DFT results

1. the reaction CH3OH* → CH2OH* + H* on Ru(10-15) precovered with 1.2 dmpd per nm², 1.69 nm² cell, dmpd: 2,4-dimethylpentadienyl: harmonic transition-state theory on rev-vdW-DF2 (remark: this method missed its lab check on clean surfaces' barriers; any barrier to entering the layer is left out) log10 of the reactive sticking probability at 300 °C, assuming no blocking by the layer -0.2
2. decomposition CH₃OH* → CH₃* + OH* at 1.2 PhEt nm⁻² precoverage on Mo(321), 1.67 nm² cell, PhEt: ethylbenzene: harmonic transition-state theory on RPBE//rev-vdW-DF2 (remark: any barrier to entering the layer is left out) log10 of the reactive sticking probability at 300 °C, assuming no blocking by the layer -9.1